Calculated properties

Mg₂MnIBr₅ (No. 8); r2SCAN+rVV10; mean distance from I to its 3 nearest neighbours 2.867 Å; mean distance from Br to its 3 nearest neighbours 2.686 Å
LiBaBiICl₅ (No. 1); PBEsol; mean distance from I to its 3 nearest neighbours 3.301 Å
Mg4Se2I3Br (Cm); r2SCAN+D3(BJ); mean distance from I to its 3 nearest neighbours 2.873 Å; mean distance from Br to its 3 nearest neighbours 2.692 Å
Mg2SeIBr (C2/m); r2SCAN+D3(BJ); mean distance from I to its 3 nearest neighbours 2.877 Å; mean distance from Br to its 3 nearest neighbours 2.671 Å